Calculated properties

compound	space group	system	theory	remark	result
H₃PO₄-mediated Si–O bond scission in aqueous Si(OH)₃-OZr(OH)₃ (a molecular model of zirconium silicate)	-	3 added explicit waters, c(etchant) = 1 mol/L, along the associative path	ωB97M-V/C-PCM//B3LYP-D4	this method missed its lab check; includes the metal's uptake of water; the metal may hold too few waters; forms with a further bridge, which can be much lower, were left out	reactant-complex free energy at 25 °C, referenced to the free reactants -79.2 kJ/mol; ΔG of TS1 for Si-O bond formation at 25 °C with respect to the separate reactants -21.9 kJ/mol; ΔG of the adduct intermediate with respect to the separate reactants at 25 °C -24.9 kJ/mol; ΔG‡(TS2) with respect to the separated reactants for Si–O bond scission at 25 °C -9.9 kJ/mol; ΔG(separated reactants → product complex) at 25 °C -34.0 kJ/mol
neutral aqueous hydrolysis of Si(OH)₃–SnH₃ (a cluster mimicking SiGeSn) at the Si–Sn bond	-	associative pathway in pure water, 3 extra explicit H2O	B3LYP-D4/C-PCM	this method missed its lab check	Gibbs free energy rise ΔG (25 °C, between the two barrier-defining points of ωB97M-V) 67.7 kJ/mol
β-Si₃N₄(0001) substrate with reactive-site densities of 6.0 NH₂/nm² and 6.0 NH/nm²	-	reaction N-H* + SiMe3(NC4H8) → N-SiMe3* + pyrrolidine (first ligand exchange), A = 1.50 nm² per surface cell	r²SCAN+rVV10	not checked against measurements	E_ads before reaction (negative = bound) -0.65 eV; energy of reaction between isolated reactants and isolated products -0.30 eV; reaction energy ΔE, separated reactants → adsorbed products (before desorption) -0.71 eV; desorption energy of the gaseous product 0.41 eV
otherwise H-terminated Ge(001)-(2×1)	-	reaction GeH4(g) → GeH3* + H* (dissociative adsorption; GeH3 goes to the Ge atom and H to the Sn atom) at the two atoms of one dimer (bare Ge and bare Sn), A = 2.56 nm² per surface cell	r²SCAN+rVV10	-	ΔZPE‡ (transition state minus adsorbed state) -0.14 eV; ZPE contribution to the saddle-point energy relative to the separated reactants -0.11 eV; zero-point vibrational contribution to ΔE_ads in the pre-reaction state 0.03 eV
amorphous TiO₂ surface with an OH density of 4.1 nm⁻²	-	tetrakis(dimethylamido)hafnium adsorbed on a full inhibitor layer of ethanol (bound by EtOH + OH* → C2H5O* + H2O; 4.1 per nm²), A = 1.46 nm² per cell	transition-state theory on HSE06-D3(BJ)//r²SCAN+rVV10	not checked against measurements; one patch of a glass that a learned potential made; with estimated vibrations	activation energy for molecular desorption from the Arrhenius equation at 250 °C 1.59 eV; log10 of the first-order rate constant for molecular desorption in s⁻¹ at 150 °C 4.0; log10 of the first-order rate constant for molecular desorption in s⁻¹ at 250 °C 7.6; log10 of the first-order rate constant for molecular desorption in s⁻¹ at 350 °C 10.1
anatase TiO₂:Y,F (1 Y replacing Ti, 1 F replacing O, 8-formula-unit cell)	-	space group Cm, lowest-energy configuration sampled, fully relaxed at zero pressure	DFT (LDA)	not checked against measurements; functionals give different space groups	calculated Eg 2.11 eV
amorphous In-Ga-Zn oxide (In:Ga:Zn = 5:1:6)	-	In atom (neighbours O at 2.13, 2.15, 2.15, 2.22, 2.24 and 2.26 Å; nearest metal Zn at 2.97 Å; 4.42 Å from the defect) at interstitial H (charge 0; as H on metal; nearest metals Zn at 1.7 Å, In at 2.3 Å, In at 2.5 Å, In at 3.1 Å and Zn at 3.2 Å)	LAK on r²SCAN geometries	a learned potential made the glass; the structure isn't a minimum in HSE06; this form is never the stable one in HSE06	Ns↑ − Ns↓ in the atom's PAW sphere -0.001 electrons; p-orbital spin population in the atom's PAW sphere 0.000 electrons; d component of the site-projected spin magnetisation (PAW sphere) 0.001 electrons
amorphous In-Zn mixed oxide with a molar In-to-Zn ratio of 1:1	-	O atom (neighbours In at 2.09 Å (which has 4 O), In at 2.12 Å (5 O), In at 2.19 Å (6 O), Zn at 2.30 Å (5 O); 2.5 Å from the defect) at interstitial H (charge -1; as H on metal; nearest metals In at 2.0 Å, In at 2.0 Å, Zn at 2.8 Å, In at 2.9 Å and In at 3.8 Å)	DFT-r2SCAN	such values missed their lab check; a learned potential made the glass; usually not the lowest form at this charge	¹⁷O NMR quadrupolar coupling parameter C_Q 3.31 MHz; ηQ 0.26
reaction of Al(C₂H₅)* with H* forming Al* and C₂H₆* on Al/Rh-terminated RhAl(110)	-	-	r²SCAN+rVV10//rev-vdW-DF2	the same calculation in rev-vdW-DF2 missed its lab check	ETS − EIS, with the reactants adsorbed separately as the initial state 1.78 eV
β-Ga2O3	C2/m	F on O's site, threefold (two octahedral Ga neighbors) O site, charge +1, no free-carrier scattering, 1e20 defects/cm³, averaged over directions	HSE06 (partly with r²SCAN force constants) + T-matrix and Boltzmann transport	the same calculation in r2SCAN missed its lab check on dopants that give free carriers	lattice thermal conductivity at 300 K with defect scattering from the mass difference only 16.2 W m-1 K-1
CsCl-type RuSi	-	-	TASK	not checked against measurements	ρ₀λ product (constant mean free path approximation) 19.8 ×10⁻¹⁶ Ω m²
freestanding HfO₂ membrane with (001) faces and 12 cation layers, derived from the monoclinic P21/c polymorph	-	bare surfaces	r²SCAN+rVV10	not checked against measurements	d_1,2 (cation layers numbered from the surface, mean of both surfaces) 2.627 Å; d_2,3 (cation layers numbered from the surface, mean of both surfaces) 2.615 Å; d_3,4 (cation layers numbered from the surface, mean of both surfaces) 2.602 Å; d_4,5 (cation layers numbered from the surface, mean of both surfaces) 2.594 Å; d_5,6 (cation layers numbered from the surface, mean of both surfaces) 2.591 Å; d_6,7 (cation layers numbered from the surface, mean of both surfaces) 2.590 Å
Pd5ZnP	P4/mmm	r2SCAN structure	DFT-PBEsol	-	ρλ along the a axis at constant λ 16.7 ×10⁻¹⁶ Ω m²; ρλ along the c axis at constant λ 11.9 ×10⁻¹⁶ Ω m²; resistivity-mean free path product ρλ in the constant-λ approximation (from the orientationally averaged conductivity) 14.7 ×10⁻¹⁶ Ω m²
amorphous In-Ga mixed oxide with a molar In-to-Ga ratio of 1:5	-	In atom (bonded to 6 O; 2.57 Å from the defect) at interstitial H (charge -1; as a hydroxyl; nearest metals Ga at 2.5 Å, In at 2.6 Å, Ga at 2.7 Å, Ga at 3.0 Å and Ga at 3.1 Å)	LAK on r²SCAN geometries	such values missed their lab check, which had only other elements; a learned potential made the glass; metals trap two of the electrons, and in HSE06 such forms are almost never as stable as charge +1	C_Q (e²qQ/h) of ¹¹⁵In 55 MHz
clean (100) surface of TiN	-	reaction Mo(NMe2)4 → C8H23MoN4* + H* (by C-H scission, on the surface's metal atoms; Mo(NMe2)4 = tetrakis(dimethylamido)molybdenum) at a full inhibitor layer of acetic acid (bound by AcOH → C2H3O2* + ½ H2; 5.6 per nm²), lateral cell area 1.78 nm², under 10 Pa of gas	transition-state theory on optB88-vdW//r²SCAN+rVV10	not checked against measurements; from a constrained structure, not a true saddle; its electronic state is in doubt; with estimated vibrations	Arrhenius activation energy referenced to the adsorbed state at 250 °C 3.26 eV; log10 of the first-order rate constant for reaction of the adsorbed species, in s⁻¹, at 250 °C -23.4
Au	Fm-3m	H trapped at a vacancy	PBEsol on rescaled r²SCAN geometries	not checked against measurements	log₁₀(N_vac/N_host) for a trapped H fraction of 0.5 at T = 100 °C -5.0; log₁₀(N_vac/N_host) for a trapped H fraction of 0.5 at T = 400 °C -2.8; log₁₀(N_vac/N_host) for a trapped H fraction of 0.5 at T = 800 °C -1.7